{"formula": "Na4Au2AsP", "sg": "Amm2", "xc": "r2SCAN shifted to the HSE06 gap", "refractive index at long wavelengths": 3.43, "electronic permittivity": 11.8, "refractive index at 589 nm": 2.67, "birefringence at long wavelengths": 1.584, "birefringence at 589 nm": 2.277, "onset of direct absorption at 1 per μm [eV]": 1.07}